Simulation summary

With r2SCAN+rVV10, we obtain for the 2D heterostructure CdI2/SnSe2 an interfacial binding energy (E_b) of 10.6 meV/Å^2, a van der Waals gap of 3.67 angstrom and a potential step due to the interface dipole of -0.0685 eV.